Calculated properties

Q: What does r2SCAN-D4//rev-vdW-DF2 give for Cr(C5H5)(CO)3H in the solid state (molecular crystal, sp. gr. P21/c, Z(primitive) = 4) (remark: the same calculation in rev-vdW-DF2 missed its lab check on differences between like compounds; melting and decomposition are ignored; this method overstates metal-organics' vapor pressures, on average over tenfold)?
A: The log10(p_vap/Pa) at 0 °C is 0.5, the log10(p_vap/Pa) at 25 °C is 1.7, the log10(p_vap/Pa) at 50 °C is 2.8, the log10(p_vap/Pa) at 100 °C is 4.4 and the temperature at which the vapour pressure of the solid reaches 1 Torr is 307 K.

Task: estimate the rev-vdW-DF2 result for solid Sn(S2CNEt2)4 (molecular crystal, sp. gr. C2/c, Z(primitive) = 2) (remark: this method missed its lab check on differences between like compounds; melting and decomposition are ignored; this method overstates metal-organics' vapor pressures, on average over tenfold; this functional's sublimation energies depend on the pseudopotentials).
Answer: log10(p_vap/Pa) at 25 °C -21.9, log10(p_vap/Pa) at 325 °C 0.1, log10(p_vap/Pa) at 375 °C 1.8, log10(p_vap/Pa) at 425 °C 3.2 and temperature at which the vapour pressure of the solid reaches 1 Torr 659 K

Q: What does PBE0-D4//rev-vdW-DF2 give for solid In(C9H19N)(C3HF6O)3 (C9H19N has SMILES CC1(C)CCCC(C)(C)N1, C3HF6O has SMILES [O-]C(C(F)(F)F)C(F)(F)F) (molecular crystal, sp. gr. P21/c, Z(primitive) = 4) (remark: the same calculation in rev-vdW-DF2 missed its lab check on differences between like compounds; melting and decomposition are ignored; this method overstates metal-organics' vapor pressures, on average over tenfold; a very soft mode may overstate the entropy and pressure)?
A: The log10(p_vap/Pa) at 25 °C is 0.0.

Task: estimate the rev-vdW-DF2 result for solid C2H9B3Cl2N4 (SMILES CN(C)B1NB(Cl)NB(Cl)N1) (molecular crystal, sp. gr. P-1, Z(primitive) = 4) (remark: this method missed its lab check on differences between like compounds; melting and decomposition are ignored; a very soft mode may overstate the entropy and pressure; this functional's sublimation energies depend on the pseudopotentials).
Answer: log10(p_vap/Pa) at 25 °C -0.9, log10(p_vap/Pa) at 50 °C 0.4, log10(p_vap/Pa) at 100 °C 2.4, log10(p_vap/Pa) at 150 °C 4.0 and temperature at which the vapour pressure of the solid reaches 1 Torr 364 K

Q: What does r2SCAN+rVV10//rev-vdW-DF2 give for solid Hf2(thd)2(OiPr)6 (molecular crystal, space group P-1, 1 formula unit per primitive cell, an ordered model of a disordered crystal) (remark: the same calculation in rev-vdW-DF2 missed its lab check on differences between like compounds; melting and decomposition are ignored; a very soft mode may overstate the entropy and pressure)?
A: The log10(p_vap/Pa) at 25 °C is -14.1, the log10(p_vap/Pa) at 200 °C is -0.9, the log10(p_vap/Pa) at 250 °C is 1.2, the log10(p_vap/Pa) at 300 °C is 3.0 and the temperature at which the vapour pressure of the solid reaches 1 Torr is 547 K.

Task: estimate the r2SCAN+rVV10//rev-vdW-DF2 result for solid Fe(C5H4F)2 (C5H4F has SMILES Fc1cc[cH-]c1) (molecular crystal, sp. gr. P21/c, Z(primitive) = 4) (remark: the same calculation in rev-vdW-DF2 missed its lab check on differences between like compounds; melting and decomposition are ignored).
Answer: log10(p_vap/Pa) at 0 °C -2.2, log10(p_vap/Pa) at 25 °C -0.7, log10(p_vap/Pa) at 50 °C 0.5, log10(p_vap/Pa) at 100 °C 2.5 and temperature at which the vapour pressure of the solid reaches 1 Torr 362 K

Q: What does rev-vdW-DF2 give for solid Ga2(C2H6NO)2(Et)4 (C2H6NO has SMILES NCC[O-]) (molecular crystal, P21/c symmetry, primitive-cell Z = 2, hypothetical structure with the Al analogue as template) (remark: this method missed its lab check on differences between like compounds; melting and decomposition are ignored; this method overstates metal-organics' vapor pressures, on average over tenfold; the molecule's bonding changes as it leaves the crystal; this functional's sublimation energies depend on the pseudopotentials)?
A: The log10(p_vap/Pa) at 25 °C is -2.3, the log10(p_vap/Pa) at 50 °C is -0.8, the log10(p_vap/Pa) at 100 °C is 1.7, the log10(p_vap/Pa) at 150 °C is 3.6 and the temperature at which the vapour pressure of the solid reaches 1 Torr is 384 K.

Task: estimate the r2SCAN+rVV10//rev-vdW-DF2 result for solid Fe(C6H8P)(C5H5) (C6H8P has SMILES PCc1cc[cH-]c1) (molecular crystal, sp. gr. P21/c, Z(primitive) = 4) (remark: the same calculation in rev-vdW-DF2 missed its lab check on differences between like compounds; melting and decomposition are ignored).
Answer: log10(p_vap/Pa) at 25 °C -0.8, log10(p_vap/Pa) at 75 °C 1.6, log10(p_vap/Pa) at 125 °C 3.3 and temperature at which the vapour pressure of the solid reaches 1 Torr 363 K

Task: estimate the r2SCAN-D4//rev-vdW-DF2 result for solid Tl(acac) (molecular crystal, space group Iba2, 4 formula units per primitive cell) (remark: the same calculation in rev-vdW-DF2 missed its lab check on differences between like compounds; melting and decomposition are ignored; this method overstates metal-organics' vapor pressures, on average over tenfold; the molecule's bonding changes as it leaves the crystal).
Answer: log10(p_vap/Pa) at 25 °C -3.0, log10(p_vap/Pa) at 75 °C -0.4, log10(p_vap/Pa) at 125 °C 1.6, log10(p_vap/Pa) at 175 °C 3.1 and temperature at which the vapour pressure of the solid reaches 1 Torr 416 K

Q: What does r2SCAN+rVV10//rev-vdW-DF2 give for solid Cr(C7H5F3)(C7H5N) (C7H5F3 has SMILES FC(F)(F)c1ccccc1, C7H5N has SMILES N#Cc1ccccc1) (molecular crystal, sp. gr. P21/c, Z(primitive) = 4) (remark: the same calculation in rev-vdW-DF2 missed its lab check on differences between like compounds; melting and decomposition are ignored)?
A: The log10(p_vap/Pa) at 25 °C is -4.5, the log10(p_vap/Pa) at 75 °C is -1.6, the log10(p_vap/Pa) at 125 °C is 0.6, the log10(p_vap/Pa) at 175 °C is 2.3 and the temperature at which the vapour pressure of the solid reaches 1 Torr is 441 K.

Task: estimate the PBE0-D4//rev-vdW-DF2 result for solid Cu(hfac)2 (molecular crystal, space group P-1, 1 formula unit per primitive cell) (remark: the same calculation in rev-vdW-DF2 missed its lab check on differences between like compounds; melting and decomposition are ignored; this method overstates metal-organics' vapor pressures, on average over tenfold; a very soft mode may overstate the entropy and pressure).
Answer: log10(p_vap/Pa) at 0 °C 0.1 and log10(p_vap/Pa) at 25 °C 1.7

Q: What does rev-vdW-DF2 give for solid C3H9BF3P (SMILES C[P+](C)(C)[B-](F)(F)F) (molecular crystal, sp. gr. P21/m, Z(primitive) = 2) (remark: this method missed its lab check on differences between like compounds; melting and decomposition are ignored; this functional's sublimation energies depend on the pseudopotentials)?
A: The log10(p_vap/Pa) at 25 °C is -0.8, the log10(p_vap/Pa) at 50 °C is 0.5, the log10(p_vap/Pa) at 100 °C is 2.5, the log10(p_vap/Pa) at 150 °C is 4.0 and the temperature at which the vapour pressure of the solid reaches 1 Torr is 364 K.

Q: What does rev-vdW-DF2 give for solid Cr(C8H10O2)(CO)3 (C8H10O2 has SMILES COc1cccc(OC)c1) (molecular crystal, space group Pnma, 8 formula units per primitive cell) (remark: this method missed its lab check on differences between like compounds; melting and decomposition are ignored; this method overstates metal-organics' vapor pressures, on average over tenfold; the volume may be wrong, to judge by measurements; this functional's sublimation energies depend on the pseudopotentials)?
A: The log10(p_vap/Pa) at 25 °C is -3.8, the log10(p_vap/Pa) at 100 °C is 0.3, the log10(p_vap/Pa) at 150 °C is 2.2, the log10(p_vap/Pa) at 200 °C is 3.8 and the temperature at which the vapour pressure of the solid reaches 1 Torr is 420 K.

Task: estimate the PBE0-D4//rev-vdW-DF2 result for solid In2(mmp)2(Me)4 (molecular crystal, sp. gr. P21/c, Z(primitive) = 2) (remark: the same calculation in rev-vdW-DF2 missed its lab check on differences between like compounds; melting and decomposition are ignored; this method overstates metal-organics' vapor pressures, on average over tenfold).
Answer: log10(p_vap/Pa) at 25 °C -0.2, log10(p_vap/Pa) at 75 °C 2.3, log10(p_vap/Pa) at 125 °C 4.2, log10(p_vap/Pa) at 175 °C 5.7 and temperature at which the vapour pressure of the solid reaches 1 Torr 344 K